We ran HSE06 with spin-orbit coupling where it matters, at 300 K on Y₃GaO₆ (Cmc2₁) and found that its conduction-band DOS effective mass from HSE06 is 0.47 mₑ.

We ran HSE06 with spin-orbit coupling where it matters, at 300 K on high-temperature Ru₂Ge₃ and found that its conduction-band DOS effective mass from HSE06 is 4.41 mₑ.

When Bi₃SbO₇ (Cmcm) (carriers: both) is calculated with HSE06 with spin-orbit coupling where it matters, at 300 K, the conduction-band DOS effective mass from HSE06 is 3.10 mₑ and the hole density-of-states effective mass (HSE06) is 3.56 mₑ.

We ran HSE06 with spin-orbit coupling where it matters, at 300 K on AuAlTe₂ (I4̄2d) and found that its conduction-band DOS effective mass from HSE06 is 0.09 mₑ.

We ran HSE06 with spin-orbit coupling where it matters, at 300 K on InSnBr₃ (R3c) and found that its conduction-band DOS effective mass from HSE06 is 2.51 mₑ.

When Bi2O2(TeO3) (Aem2) is calculated with HSE06 with spin-orbit coupling where it matters, at 300 K, the conduction-band DOS effective mass from HSE06 is 1.09 mₑ.

When Ag₂BeSiS₄ (I4̄) is calculated with HSE06 with spin-orbit coupling where it matters, at 300 K, the conduction-band DOS effective mass from HSE06 is 0.29 mₑ.

When In₃SnI₅ (P2₁2₁2₁) is calculated with HSE06 with spin-orbit coupling where it matters, at 300 K, the conduction-band DOS effective mass from HSE06 is 1.72 mₑ.